According to HSEsol, a (010) surface slab of Sc$_{5}$HfZn$_{6}$ (t$_{film}$ ≈ 14 Å, surface ∥ parent {110}_cubic, outermost Sc → Lu) has a work function of 3.70 eV.
According to LDA, a (001) film of MnSi2 (about 15 Å thick, with Ge for the outermost Si) has a work function of 5.05 eV.
According to r2SCAN+D3(BJ)-ATM, the BaRhGe$_{3}$(100) surface (space group I4mm) (6.8-Å-thick slab) has a work function of 3.52 eV.
According to PBEsol, a (001) surface slab of CrAl$_{2}$ (around 12 angstroms thick, outermost aluminum swapped out for indium) has a work function of 4.33 eV.